First-principles data

Q: What does PET-OMAD-S (machine-learned potential) give for AgAlHfSe4 [I-4]?
A: The lowest optical phonon at the zone centre (negative if imaginary) is 30.87 cm⁻¹.

Task: estimate the r2SCAN+D4 result for C7H4F2Se [P2_1/m] (at 0.5 GPa).
Answer: volume 13 Å³ per atom

Q: What does r2SCAN+rVV10 give for W3MoSe6Te2 [Pmm2] (+4.5% shear strain between [010] and [001])?
A: The calculated smallest direct gap is 0.918 eV.

Task: estimate the HISS result for SrMnSi [P4/nmm].
Answer: calculated band gap 0.0 eV

Q: What does HSE06 give for LiTiIrSn [F-43m] (remark: without LO-TO splitting)?
A: The highest zone-center phonon frequency is 414 cm⁻¹.

Task: estimate the SevenNet-0 (machine-learned potential) result for CuLi2IrH6 [P-3m1].
Answer: lowest optical phonon at the zone centre (negative if imaginary) -48.73 cm⁻¹

Task: estimate the optB86b-vdW result for MoTaSeTe3 [P3m1].
Answer: net magnetic moment 0.0 μB per atom

Task: estimate the r2SCAN result for MgGa2Te4 [I422] (at 2 GPa).
Answer: lattice constant a 7.769 Å, lattice constant c 6.576 Å, density 5.641 g/cm³, mean distance to the nearest neighbour 2.715 Å, shortest distance from Te to its first shell of neighbours 2.621 Å and longest distance from Te to its first shell of neighbours 2.621 Å

Q: What does HSE06+D3 give for C6H5NO2 [P-1] (at 1 GPa)?
A: The lattice constant a is 6.200 Å, the density is 1.629 g/cm³, the mean distance to the nearest neighbour is 1.138 Å and the shortest distance from C to its first shell of neighbours is 1.078 Å.

Q: What does HSE06 give for Al5GaSb5As [P1]?
A: The calculated band gap is 1.5 eV.

Task: estimate the optPBE-vdW result for VSn4 [I-42m] (remark: doubtful).
Answer: largest spin moment on one atom 1.297 μB

Task: estimate the HSE06 result for K2Ga2As3 [P2_1/c] (+2.25% uniaxial strain along [100]).
Answer: mean electron effective mass 0.18 electron masses